DFT results

Task: estimate the r2SCAN+rVV10 result for single Bi atom on free-standing monolayer 1H-MoSe2 with one Se of the top layer substituted by O (remark: not checked against measurements; assumes that the spin changes freely).
Answer: activation energy for passing through the sheet from above, starting from the landing site 5.38 eV and Eb(bottom→top) through the sheet, referenced to the landing site 5.19 eV

Task: estimate the RPBE on r2SCAN+rVV10 geometries result for one vanadium atom on free-standing monolayer 1H-MoSe2 with a vacancy of one molybdenum and three of its selenium neighbours (cut from the upper face) (remark: not checked against measurements; leaving the opening costs more).
Answer: activation energy for passing through the sheet from above, starting from the landing site 0.80 eV and Eb(bottom→top) through the sheet, referenced to the landing site 0.80 eV

Q: What does HSE06+rVV10 on r2SCAN+rVV10 geometries give for individual V atom on a free-standing 1H-WSe2 membrane with a hole of one W atom and the six Se atoms bonded to it (remark: not checked against measurements; the empty opening is metastable; leaving the opening costs more)?
A: The energy barrier for passing through the monolayer from the landing site is 1.09 eV.

Task: estimate the RPBE on r2SCAN+rVV10 geometries result for one Mn atom on free-standing pristine monolayer 1H-WSe2, at 4% biaxial tension (remark: not checked against measurements; a trap on the path costs more to leave; assumes that the spin changes freely).
Answer: energy barrier for passing through the monolayer from the landing site 0.54 eV

Task: estimate the RPBE-D3(0) on r2SCAN+rVV10 geometries result for one Br atom on suspended monolayer h-BN containing a six-atom single-ring pore edged by 6 atoms, each terminated with one H (remark: r2SCAN+rVV10 missed the one such barrier measured; the atom probably desorbs more easily than it passes; partly strain, at r2SCAN+rVV10's lattice constant).
Answer: energy barrier for passing through the sheet from the landing site 1.11 eV

Task: estimate the HSE06+rVV10 on r2SCAN+rVV10 geometries result for single Nb atom on free-standing monolayer 1H-MoSe2 with one Se of the top layer substituted by O (remark: not checked against measurements; a trap on the path costs more to leave; from below, a trap on the path costs more to leave; the highest hop lies on one face, not in the crossing; assumes that the spin changes freely).
Answer: activation energy for passing through the sheet from above, starting from the landing site 1.24 eV and Eb(bottom→top) through the sheet, referenced to the landing site 0.43 eV

Q: What does rev-vdW-DF2 on r2SCAN+rVV10 geometries give for Cr adatom on free-standing 1H-phase MoS2 monolayer under 6% biaxial tension with a top-face and a bottom-face S vacancy placed as close as possible (remark: not checked against measurements; assumes that the spin changes freely; leaving the opening costs more)?
A: The energy barrier for passing through the monolayer from the landing site is 1.19 eV.

Task: estimate the RPBE on r2SCAN+rVV10 geometries result for one Pb atom on suspended single-layer 1H-MoTe2 with two vertically aligned Te vacancies, one per face (remark: not checked against measurements; leaving the opening costs more).
Answer: energy barrier for passing through the monolayer from the landing site 1.24 eV

Task: estimate the RPBE-D3(0) on r2SCAN+rVV10 geometries result for one H atom on suspended 1H-WSe2 monolayer with a closest-spaced top–bottom pair of Se vacancies (remark: r2SCAN+rVV10 missed the one such barrier measured; only between two bound sites, not for getting free; partly strain, at r2SCAN+rVV10's lattice constant).
Answer: energy barrier for passing through the sheet from the landing site 0.55 eV